{"compound": "p(2×1)-O/Mo(110) (0.5 ML, threefold hollow)", "system": "surface Mo atom (bonded to O and 10 Mo, and to S of the adsorbate; 1.1 Å below the adsorbate-free surface's top heavy atom) beside reacted EtSH (split into C2H5S (on Mo) and H (on Mo)), adsorbed at an areal density of 0.89/nm²", "method": "r2SCAN ΔSCF on r2SCAN+rVV10 geometries", "remark": "its lab check passed, but had no case like this; other products may be lower", "core-level Mo 3d5/2 binding energy (from the Fermi level, calibrated to one measured line) [eV]": 228.11, "core-level Mo 3d5/2 binding-energy shift (relative to the substrate's own line) [eV]": 0.21, "initial-state part of the Mo 3d5/2 shift (relative to the substrate's own line) [eV]": 0.31, "final-state (screening) part of the Mo 3d5/2 shift (relative to the substrate's own line) [eV]": -0.10}